DFT results

RPBE on r2SCAN geometries gives Zn migration by the vacancy mechanism in HfC in Fm-3m (on C's site, paired with a vacancy of C) (remark: not checked against measurements; activation energies built on it missed their lab check) a migration barrier in all three dimensions of 3.48 eV and a peak energy of the highest impurity–vacancy exchange step, measured from the most strongly bound impurity–vacancy pair of 1.93 eV.
r²SCAN gives diffusion of the pair of substitutional Cl and a vacancy on Ti sites along the (011) twin boundary in C54 TiSi2 (with a the shortest axis and c the longest) (remark: not checked against measurements; the defect's lowest form includes an antisite, and might come apart) a [01-1] migration barrier of 3.11 eV.
r²SCAN gives Mo migration by the vacancy mechanism in Ti3SiC2 in P63/mmc (on Si's site, paired with a vacancy of Si) (remark: not checked against measurements; activation energies built on it missed their lab check) a barrier to migration parallel to the (001) plane of 1.07 eV and a peak energy of the highest impurity–vacancy exchange step, measured from the most strongly bound impurity–vacancy pair of 1.07 eV.
RPBE on r2SCAN geometries gives Auᵢ diffusion in TiB₂ in No. 191 (remark: not checked against measurements) a barrier to migration parallel to the (001) plane of 2.72 eV, an Em (3D), upper bound of 3.24 eV, a true interstitial energy above the ground-state configuration on a host lattice site of 2.30 eV and a diffusion barrier between interstitial sites, excluding paths that rest on a host atom's site of 0.42 eV.
GGA-PBEsol predicts that the W vacancy on Si-terminated C11b WSi2(001) (ideal cut, lowest-energy termination) (remark: the same calculation in r2SCAN missed its lab check on pure metals' adatoms; a lower path may exist; may not be converged with the cell's size; this ideal face wouldn't be stable in equilibrium) has a barrier height for migration of 1.88 eV.
PBEsol on r2SCAN geometries gives Ta diffusion via vacancies in Ni₃Si in No. 221 (replacing nickel, with a nickel-site vacancy as its partner) (remark: not checked against measurements; an upper bound; activation energies built on it missed their lab check) a migration barrier in all three dimensions of 1.06 eV and a peak energy of the highest impurity–vacancy exchange step, measured from the most strongly bound impurity–vacancy pair of 0.43 eV.
optB86b-vdW on r2SCAN geometries gives Pd migration by the vacancy mechanism in RhAl in Pm-3m (on Rh's site, paired with a vacancy of Rh) (remark: not checked against measurements; an upper bound; activation energies built on it missed their lab check) a migration barrier in all three dimensions of 3.32 eV and a peak energy of the highest impurity–vacancy exchange step, measured from the most strongly bound impurity–vacancy pair of 2.62 eV.
r²SCAN gives Au migration by the interstitial mechanism in MoP in P-6m2 (remark: not checked against measurements) a barrier to migration parallel to the (001) plane of 1.18 eV, a migration barrier in all three dimensions of 1.99 eV, a dissolution energy of Au at the rate-limiting saddle point (reference: bulk gold) of 8.53 eV, a true interstitial energy above the ground-state configuration on a host lattice site of 0.30 eV and a diffusion barrier between interstitial sites, excluding paths that rest on a host atom's site of 1.69 eV.
GGA-PBEsol predicts that diffusion of the interstitial B along the Σ7 (321)[-111] symmetric tilt grain boundary in CsCl-type NiAl (remark: not checked against measurements) has a [-111] migration barrier of 1.05 eV, a [1-45] migration barrier of 2.29 eV, a lowest activation energy for migration along the boundary minus that in the bulk of 0.90 eV and a migration barrier in the easiest direction minus the bulk's, plus the segregation energy of -1.82 eV.
PBEsol on r2SCAN geometries predicts that Ga diffusion via vacancies in Ti₂N in No. 136 (replacing titanium, with a titanium-site vacancy as its partner) (remark: not checked against measurements; activation energies built on it missed their lab check) has a migration barrier Em (∥ [001]) of 2.31 eV, an Em (3D), upper bound of 2.42 eV and a peak energy of the highest impurity–vacancy exchange step, measured from the most strongly bound impurity–vacancy pair of 2.31 eV.
r²SCAN predicts that Cd diffusion via vacancies in NiSi₂ in No. 225 (replacing silicon, with a silicon-site vacancy as its partner) (remark: not checked against measurements; an upper bound; activation energies built on it missed their lab check) has a migration barrier in all three dimensions of 1.23 eV and a peak energy of the highest impurity–vacancy exchange step, measured from the most strongly bound impurity–vacancy pair of 0.49 eV.